{"compound": "Ga₂Al₂P₃As", "space_group": "Pm", "method": "GLLB-SC", "hole mass (harmonic mean over directions) [m_e]": 0.349}
{"compound": "BiSbS₃", "space_group": "Cm", "method": "HSEsol", "theoretical smallest direct gap [eV]": 0.744}
{"compound": "ScCo6AsP3", "space_group": "P-6m2", "method": "MACE-MPA-0 (machine-learned potential)", "shear modulus (Hill average) [GPa]": 92.86, "Young's modulus (Hill average) [GPa]": 240.8}
{"compound": "W₂Nb₂S₇Se", "space_group": "P3m1", "system": "+3% uniaxial strain along [1-100]", "method": "PBE+D3(BJ)", "energy relative to the unstrained cell [meV/atom]": 9.006, "uniaxial stress, positive in tension [GPa]": 5.419}